Computed values

1. C12H10BrCuN6 (space group P-1): r²SCAN with spin–orbit coupling spin splitting of the valence band 0.00 meV, valence-band spin-splitting coefficient α 0.00 eV Å, spin splitting of the conduction band 0.00 meV, coefficient α of the linear-in-k spin splitting in the conduction band 0.00 eV Å
2. YRhGe2 (space group Immm): DFT-r2SCAN modulus of rigidity (G) 54.6 GPa, E-modulus 142 GPa, negative ratio of transverse to axial strain 0.31, calculated density 7.44 g/cm³, bulk modulus −V(∂P/∂V) 122 GPa, universal anisotropic index 0.46